DFT results

Calculations on a two-dimensional crystal of TiAsS4 in P2/m (1-layer) with PBEsol+DMFT yield a computed bandgap of 0.00 eV.
Calculations on geikielite (MgTiO3) in R-3 with vdW-DF3-opt1 yield a computed bandgap of 3.61 eV. Experimentally, it has a band gap of 3.7 eV (geikielite).
With HSE12, we obtain for NaHgSe in C2/m a computed bandgap of 2.51 eV.
Calculations on a Fe2Si(11-20) slab in P-3m1 (3.9 Å slab) with hybrid DFT (HSE06) yield a computed bandgap of 0.00 eV.